Calculated properties

With PBEsol, we obtain for PtBa4P in P2/m (-0.5% isotropic strain within the (010) plane) a lowest zone-centre optic mode frequency (negative when imaginary) of 45.17 cm^-1.